Calculated properties

Crystal; Case; Method; Si 2p3/2 binding energy (referenced to the vacuum level, calibrated to one measured line) [eV]; Binding energy offset of the silicon 2p3/2 photoemission peak from the substrate's own peak [eV]; Initial-state component of the Si 2p3/2 binding energy shift with respect to the substrate line [eV]; Final-state contribution to the Si 2p3/2 core-level shift relative to the substrate peak [eV]
chlorine-passivated Si(111) surface with one Cl per outermost Si atom; "surface Si atom (bonded to Cl and 3 Si; 2.1 Å below the surface's top heavy atom; one of 9 alike)"; r2SCAN ΔSCF on r2SCAN+rVV10 geometries; 105.86; 0.79; 0.54; 0.25